Q: What does rev-vdW-DF2 give for Ru(CO)4 adsorbed on the Ru(0001) surface precovered with 5.9 × 10^14 O atoms/cm² (A = 1.02 nm²) (remark: this method missed its lab check on clean surfaces; a ligand is bound by another atom than usual; an adsorbed state may be short-lived; it may split as it lands)?
A: The weakening of adsorption relative to the clean surface (positive if weaker) is 1.13 eV.